We ran DFT (LDA) on a two-layer WSSe stack with atomic planes S, W, Se, Se, W, S from bottom to top, under interlayer sliding from AbA BcB into AbA CaC stacking (under a vertical pressure of 8 GPa, sites lettered from the bottom, anions in capitals) (remark: not checked against measurements) and found that its line energy of a shear domain wall in the Frenkel-Kontorova model is 2.055 eV/nm, its tensile domain wall energy (Frenkel-Kontorova model) is 3.225 eV/nm and its tensile domain wall thickness in the FK model is 3.18 nm.